Calculated properties

HfZrO4 (space group Pc), -0.5% biaxial strain in the (001) plane by PBEsol (remark: doubtful) → mean electron effective mass 2.01 electron masses
ZrSnGe₄Si₂O₁₆ (space group #8), -0.8% axial strain in the [001] direction by PBEsol → mean electron effective mass 0.32 electron masses